First-principles data

[HSE] bixbyite In2O3 (Ia-3, No. 206), silicon–magnesium complex (Si_In–Mg_In), charge +1, spin 1/2, on the In site with 6 O at a mean 2.18 Å and the In site with 6 O at a mean 2.19 Å, about C1 symmetry, nucleus: In with 6 O at 2.13 to 2.34 Å, 2.13 Å from the atom with the most spin (remark: a lower, rearranged state exists; the isotropic part lacks core polarization): ¹¹⁵In isotropic hyperfine constant = -126 MHz, ¹¹⁵In dipolar hyperfine coupling T (A∥ = A_iso + 2T) = -2.80 MHz
[DD-PBE0 on HSE06 geometries] zinc-blende InP (F-43m, No. 216), vacancy–carbon complex (Va_P–C_P), charge +1, spin 1/2, about Cs symmetry, nucleus: In with 4 P at 2.55 to 2.58 Å, 4.1 Å from the atom with the most spin (remark: this charge is never the stable one; the isotropic part lacks core polarization): ¹¹⁵In isotropic hyperfine constant = 40.7 MHz, ¹¹⁵In dipolar hyperfine coupling T (A∥ = A_iso + 2T) = 3.97 MHz
[PBEsol on HSE06 geometries] InGaZnO4 (P2/m, No. 10), manganese on the gallium site (Mn_Ga), Ga and Zn ordered in rows, charge -1, spin 5/2, about Cs symmetry, nucleus: In with 6 O at 2.15 to 2.22 Å, 3.63 Å from the atom with the most spin, mean of 2 alike (remark: the isotropic part lacks core polarization): ¹¹⁵In isotropic hyperfine constant = 20.6 MHz, ¹¹⁵In dipolar hyperfine coupling T (A∥ = A_iso + 2T) = 0.51 MHz